Q: What does RPBE//rev-vdW-DF2 give for CH3N(CH)CH2CH2N(CH2)CH3 adsorbed on Al/Co-terminated CoAl(110) (remark: the same calculation in rev-vdW-DF2 missed its lab check; some starts fell apart, so it may be short-lived)?
A: The energy of formation from CH4(g), NH3(g) and H2(g) is 8.78 eV.

Q: What does rev-vdW-DF2 give for the decomposition of adsorbed Al(N(CH3)2)Cl2 to surface-bound Al(N(CH3)2)Cl and one Cl adatom on the Al-terminated (100) surface of RuAl?
A: The stretched Al-Cl bond length in the TS geometry (bond breaking) is 3.96 Å, the absolute value of the transition-state imaginary frequency, frozen slab is 15 cm-1, the Bader charge on the adsorbate in the transition state (net) is -0.60 e and the zero-point energy correction to the forward activation energy is -0.03 eV.